Compound	Case	Method	Remark	Core-level Ru 3d5/2 binding energy (from the Fermi level, calibrated to one measured line) [eV]	Core-level Ru 3d5/2 binding-energy shift (relative to the substrate's own line) [eV]
(0001) face of ruthenium with 25% of its hcp hollows filled by oxygen in a 2×2 superstructure	surface Ru atom (bonded to H, O and 9 Ru; 1.1 Å below the adsorbate-free surface's top heavy atom; one of 2 alike) beside reacted PH3 (split into PH2 (on Ru) and H (on Ru)), at a coverage of 0.99/nm²	RPBE ΔSCF on r2SCAN+rVV10 geometries	its lab check passed, but had no case like this; other products may be lower	280.04	0.04